{"formula": "Hg3CdSe4", "sg": "#31", "xc": "r2SCAN+rVV10", "bulk modulus [GPa]": 52}
{"formula": "CrMnFe2", "sg": "#216", "xc": "r2SCAN", "states at the Fermi level per eV per atom of its element (Cr 3d)": 0.40, "states at the Fermi level per eV per atom of its element (Mn 3d)": 0.20, "states at the Fermi level per eV per atom of its element (Fe 3d)": 0.21}
{"formula": "MgZnSe2", "sg": "#8", "xc": "HSE06", "computed band gap [eV]": 3.00}
{"formula": "RbMnCl3·2H2O", "sg": "#2", "xc": "r2SCAN+U", "distance to the next valence band of its spin [eV]": 0.13}
{"formula": "ZrTi3", "sg": "#59", "xc": "r2SCAN", "permittivity at 633 nm (ε1)": -0.32, "permittivity at 633 nm (ε2)": 30}
{"formula": "Pt5Au", "sg": "#123", "xc": "r2SCAN", "magnetisation [T]": 0.19, "spin polarisation at Fermi level [%]": -13}
{"formula": "MgAgZn4", "sg": "#216", "xc": "r2SCAN", "mean Bader charge (Mg) [e]": 1.59, "mean Bader charge (Ag) [e]": -0.44, "mean Bader charge (Zn) [e]": -0.29}
{"formula": "Cs2KRhH6", "sg": "Fm-3m", "xc": "r2SCAN", "energy above hull [meV/atom]": 6, "cohesive energy [eV/atom]": 2.56, "density [g/cm³]": 3.97}